{"compound": "Co(CO)3(NO) adsorbed on bare CoSi2(111), ending in a Si-Co-Si trilayer", "system": "coverage 0.91 per nm², intact", "method": "rev-vdW-DF2", "remark": "at best metastable, as a reacted form is lower in r2SCAN+rVV10", "shortest N_ads–Co_surf bond distance [Å]": 1.90}
{"compound": "homogeneous gas reaction MoOF4 + BCl3 → Mo(BCl2O)ClF4 (addition route)", "method": "CCSD(T)//ωB97X-D3(BJ)", "remark": "not checked against measurements; its basis overbinds saddles with such heavy atoms, so the barrier is probably too low", "H(TS) − ΣH(isolated starting reactants) at 298 K for step 2 of 2 on the singlet path [kJ mol⁻¹]": 53.6}
{"compound": "reaction of Al(N(CH3)2)2* with TiF4* to form Al(N(CH3)2)2F* and TiF3* on Al-terminated Al3Ti(110)", "method": "harmonic transition-state theory on optB88-vdW//rev-vdW-DF2", "remark": "the same calculation in rev-vdW-DF2 missed its lab check on barriers", "log10 of the forward reaction rate per site in s⁻¹ at unit coverages and 200 °C": 7.3, "log10 of the forward reaction rate per site in s⁻¹ at unit coverages and 300 °C": 8.3, "log10 of the forward reaction rate per site in s⁻¹ at unit coverages and 400 °C": 9.0, "log10 of the reverse reaction rate per site in s⁻¹ at unit coverages and 300 °C": 11.5}
{"compound": "CH3C(CH3)NH* → CH3C(CH3)N* + H* on the Si-terminated Mo3Si(110) surface", "method": "r2SCAN+rVV10//rev-vdW-DF2", "remark": "not checked against measurements", "surface reaction energy ΔE, each adsorbate in its own cell [eV]": -0.01}